First-principles data

Within rev-vdW-DF2, the Zr_Si defect 3.8 Å beneath the Co/Si-terminated (110) surface of CoSi2 is found to have a Zr height above the topmost atoms of the clean surface of -3.66 Å, a Zr off-centering distance of 0.14 Å, a Zr–Co nearest-neighbour distance of 2.42 Å, a Zr–Si nearest-neighbour distance of 2.75 Å, a QTAIM charge of Zr of 1.37 e and a max. host atom displacement of 0.26 Å.
F at a vacancy of Ni near Ni on Al's site in nickel monoaluminide in No. 221 was studied in r²SCAN (remark: another form has nearly the same energy), where its displacement of the F atom from the nearest ideal Ni lattice site equals 0.76 Å.
Within LDA on rescaled PBEsol geometries, the close-packed B-type step (triangular microfacet) on the (111) surface of copper in No. 225 (unreconstructed, one layer high) (remark: not checked against measurements; fitted to a few narrow terraces) is found to have a step interaction parameter A (E_int/L = A/w² for step length L and terrace width w) of 197 meV Å.
The band of the symmetric Hf-O stretch of O bonded to two Al and Hf (mixed with the skeletal bend at Al bonded to six O; bend of OH bonded to two Al and Hf; one mode per cell) at the reacting site before the step O-H* + (O)2HfCl2* → (O)3HfCl* + HCl (earlier: HfCl4 binds at O-H and loses Cl as HCl, then the grafted group loses Cl as HCl to another O-H) on hydroxylated α-Al2O3(0001), with 15.3 bridging OH per nm² (1.4 nm² cell) was studied in PBEsol (remark: not checked against measurements), where its surface-normal component of the infrared intensity per cell equals 7.3 km/mol.
Within optB88-vdW//rev-vdW-DF2, the dissociation of adsorbed Mo(CO)2 into adsorbed Mo(CO) and CO on the Si-terminated Mo5Si3(110) surface (remark: this method puts whole depositions too far uphill) is found to have a reaction energy for separately adsorbed reactants and products of 0.03 eV.
A surface In atom (bonded to 5 O, and to O of the adsorbate; 1.4 Å below the adsorbate-free surface's top heavy atom; one of 2 alike) beside reacted HCOOH (split into CHO2 (on In) and H (on O)) on hydroxylated cubic bixbyite In2O3(111) (3.4 bridging OH/nm²) (coverage 0.56 per nm²) was studied in r2SCAN on r2SCAN+rVV10 geometries (remark: other products may be lower), where its Bader atomic charge q(In) in the electronic ground state equals 1.96 e and its Bader charge of In with the core hole (hole charge included) equals 2.39 e.
Within r2SCAN-D4/SMD//B3LYP-D4, aqueous H2O2 oxidation of the Ge-Si bond in a Ge(OSiH3)2(SiH3)-SiH3 cluster representing SiGe with a native oxide layer (3 further explicit waters, etchant at 1 mol/L, multistep oxidation) (remark: this method missed its lab check; in ωB97M-V/SMD it lies below a neighboring minimum, so is no barrier from that side) is found to have a free energy of TS1 with respect to the isolated reactants at 25 °C (Si–O formation with 2 H transfers) of 57.5 kJ/mol.
Within LDA, Hf0.5Zr0.5O2 (polar orthorhombic, No. 29) doped with Y and Ta on 6.25% and 6.25% of the cation sites respectively ((001) film at +2% biaxial strain, one quasi-random Hf14Zr14Y2Ta2O64 cell, uniform polarization reversal with the polar and spacer layers swapping roles) (remark: not checked against measurements) is found to have an energy barrier to polarisation reversal, ΔEb of 22.3 meV per formula unit, an energy of the switched state relative to the initial state, with the dopant sites unchanged of -2.4 meV per formula unit and a spontaneous polarization Ps (half the switched charge along c) of 49.8 μC/cm2.
The C–C complex (C_Si–C_Si) in beta-silicon nitride (net spin 1 μB at charge +1 and 0 μB at charge 0, in a metastable form at charge +1) was studied in HSE06 (remark: the pair isn't bound at some charges; such energies were too low in their lab check), where its vertical emission energy for radiative electron capture at charge state +1 equals 4.15 eV and its optical ionization energy (vertical) for hole detrapping from charge +1 equals 1.61 eV.
a 5-atom Fe cluster on α-cristobalite SiO2(101) with 4.9 single silanols per nm² (lowest form found, unreacted with the surface) was studied in PBEsol (remark: the same calculation in r2SCAN+rVV10 missed its lab check; rests on an intact structure that is metastable against reacting with the surface), where its cluster binding energy per atom vs. separated adatoms on the surface (positive = bound) equals 2.31 eV, its energy per metal atom referenced to the bulk phase of the metal equals 2.58 eV, its energy released per atom on forming the adsorbed cluster from free gas-phase atoms (positive if exothermic) equals 3.08 eV and its splitting energy into 3-atom + 2-atom adsorbed clusters equals 3.98 eV.
The recoil ejection of SiH3 from the surface of Si(110)–H (one H per top Si atom) modified by 3.2 nm⁻² of added H (kick along the outward normal to the group SiH3 as a whole, which has 1 Si-Si bond to the surface and whose Si lies 0.91 Å below the highest atom, 1.25 nm² cell at 0 K) was studied in PBEsol on r2SCAN geometries (remark: the same calculation in r2SCAN missed its lab check on differences between elements' cohesive energies), where its energy cost of removing a neutral SiH3 group with both fragment and surface held rigid equals 3.04 eV.
the net reaction Rh(CH2CHCH2)(CO)2(g) + 4O2(g) = Rh(s) + 5CO2(g) + (5/2)H2(g) was studied in RPBE//rev-vdW-DF2 (remark: this method missed its lab check, putting depositions too far uphill), where its electronic energy of reaction equals -16.51 eV, its ΔG at 200 °C with each gas at 1 bar equals -17.83 eV, its ΔG at 300 °C with each gas at 1 bar equals -18.04 eV and its ΔG at 400 °C with each gas at 1 bar equals -18.26 eV.
Within PBE0-D3(BJ)/SMD//B3LYP-D4, hydrolysis of the Ge–O bond of Ge(OH)3-OSiH3 (a cluster model of SiGe oxide) in aqueous solution (1 further explicit water, in pure water, associative path) (remark: this method missed its lab check; the change with temperature is unreliable) is found to have a per-bond log10 TST rate (rate in s⁻¹) in water alone at T = 80 °C of 0.0 and a per-bond log10 TST rate (rate in s⁻¹) in water alone at T = 160 °C of 0.7.
Within harmonic transition-state theory on RPBE//rev-vdW-DF2, the H-elimination step cyclo[CCCH2CH2CCCH2CH]* → cyclo[CCCH2CH2CCCHCH]* + H* on an Ir(100) slab is found to have a log10 k_fwd (s⁻¹) at 200 °C of 3.4, a log10 k_fwd (s⁻¹) at 300 °C of 5.3, a log10 k_fwd (s⁻¹) at 400 °C of 6.6 and a log10 of the site-normalized backward rate constant in s⁻¹ at unit coverages, 300 °C of 3.1.
An O atom (bonded to 4 In; 3.27 Å from the defect) at an O vacancy with one H 3.3 Å away (charge -1; as H on metal; the missing O was bonded to 3 In and 1 Zn; the metals nearest to the vacant site are In at 1.8 Å, In at 1.9 Å, In at 2.0 Å, In at 3.4 Å and In at 3.5 Å) in amorphous In-Zn oxide (In:Zn = 2:1) was studied in r²SCAN (remark: such values missed their lab check; a learned potential made the glass; metals trap two of the electrons, and in HSE06 such forms are almost never as stable as charge +1), where its oxygen-17 quadrupolar coupling C_Q equals 3.10 MHz and its EFG asymmetry parameter η equals 0.48.
Within HSE06 on r2SCAN geometries, BeTe in F-43m (in shear on (111) along [-1-12], other stresses relaxed) (remark: on a coarse k-mesh that may miss the band edges) is found to have a band-gap energy at the highest point of the r2SCAN stress–strain curve of 1.16 eV.